First-principles data

Task: estimate the HISS + transition-state theory with a kT/h prefactor result for an O-vacancy defect near the SiO2/Si0.25Ge0.75(001) interface, Si0.25Ge0.75 strain-free (0.1 Å into the Si0.25Ge0.75 from interface 1, total charge 0, reaction: Si-Si + H2 → Si-H + H-Si) (remark: one path at one site in one model; may include a change elsewhere in the stack; the reactants have a lower arrangement; not checked against measurements).
Answer: log10 of the zero-point-corrected forward rate per second (at 125 °C) -16.4 and log10 of the zero-point-corrected forward rate per second (at 400 °C) -4.2

Q: What does HISS + transition-state theory with a kT/h prefactor give for an O vacancy near the interface in HfO2/SiO2/Si(110) (0.4 Å into the amorphous SiO2 from interface 3, the second interface of SiO2 with HfO2, total charge 0, reaction: Si-Si + H2 → Si-H + H-Si) (remark: one path at one site in one model; the reactants have a lower arrangement; not checked against measurements)?
A: The log10 of the zero-point-corrected forward rate per second (at 125 °C) is -17.8 and the log10 of the zero-point-corrected forward rate per second (at 400 °C) is -5.0.

Q: What does HSE06 + transition-state theory with a kT/h prefactor give for oxygen vacancy near the interface of silicon (001) with Si4O5N2 (0.3 Å into the amorphous Si4O5N2 from interface 1, total charge 0, reaction: Si-Si + H2S → Si-SH + H-Si) (remark: one path at one site in one model; not checked against measurements)?
A: The log10 of the zero-point-corrected forward rate per second (at 125 °C) is -14.2, the log10 of the zero-point-corrected forward rate per second (at 400 °C) is -2.9, the log10 of the zero-point-corrected reverse rate per second (at 125 °C) is -15.4 and the log10 of the zero-point-corrected reverse rate per second (at 400 °C) is -3.6.

Task: estimate the r2SCAN + transition-state theory with a kT/h prefactor result for oxygen vacancy near the interface of silicon (001) with HfO2 (1.1 Å into the amorphous HfO2 from interface 1, the upper (001) face of Si against HfO2, total charge +2, reaction: H in the O vacancy + H on a nearby anion → the vacancy + H2) (remark: one path at one site in one model; the H2 is bound to the site; not checked against measurements).
Answer: log10 of the zero-point-corrected forward rate per second (at 125 °C) -19.9 and log10 of the zero-point-corrected forward rate per second (at 400 °C) -6.3

Q: What does r2SCAN + transition-state theory with a kT/h prefactor give for a regular Si-O bond in the near-interface region of SiO2 on the polar surfaces of GaN (1.3 Å into the amorphous SiO2 from interface 1, the Ga face, (0001), of GaN against SiO2, total charge 0, reaction: Si-O + NH3 → Si-NH2 + H-O) (remark: one path at one site in one model; not checked against measurements)?
A: The log10 of the zero-point-corrected forward rate per second (at 125 °C) is -29.0, the log10 of the zero-point-corrected forward rate per second (at 400 °C) is -11.6, the log10 of the zero-point-corrected reverse rate per second (at 125 °C) is -25.0 and the log10 of the zero-point-corrected reverse rate per second (at 400 °C) is -9.3.

Task: estimate the HSE06 + transition-state theory with a kT/h prefactor result for an N vacancy near the interface of Al2O3 on GaN(0001) (3.5 Å into the GaN from interface 2, the N face, (000-1), of GaN against Al2O3, total charge +2, reaction: H in the N vacancy → the vacancy + H on a nearby anion) (remark: one path at one site in one model; not checked against measurements).
Answer: log10 of the zero-point-corrected forward rate per second (at 125 °C) -18.1, log10 of the zero-point-corrected forward rate per second (at 400 °C) -5.2, log10 of the zero-point-corrected reverse rate per second (at 125 °C) -2.3 and log10 of the zero-point-corrected reverse rate per second (at 400 °C) 4.2

Q: What does HSE06 + transition-state theory with a kT/h prefactor give for a Ge dangling bond (backed by two Ge and one O) near the interface of Al2O3 on Ge(001) (0.9 Å into the Ge from interface 1, the upper (001) face of Ge against Al2O3, total charge 0, reaction: Ge-H → bare Ge + H in a nearby bond) (remark: one path at one site in one model; the bonds that change differ from those named; not checked against measurements)?
A: The log10 of the zero-point-corrected forward rate per second (at 125 °C) is -12.7, the log10 of the zero-point-corrected forward rate per second (at 400 °C) is -2.0, the log10 of the zero-point-corrected reverse rate per second (at 125 °C) is -5.7 and the log10 of the zero-point-corrected reverse rate per second (at 400 °C) is 2.1.

Task: estimate the r2SCAN + transition-state theory with a kT/h prefactor result for an O vacancy near the interface of Al2O3 on Ga-terminated GaSb(001) (0.2 Å into the amorphous Al2O3 from interface 1, the upper cation-terminated (001) face of GaSb against Al2O3, total charge +1, reaction: H in the O vacancy → the vacancy + H on a nearby anion) (remark: one path at one site in one model; not checked against measurements).
Answer: log10 of the zero-point-corrected forward rate per second (at 125 °C) -10.0 and log10 of the zero-point-corrected forward rate per second (at 400 °C) -0.4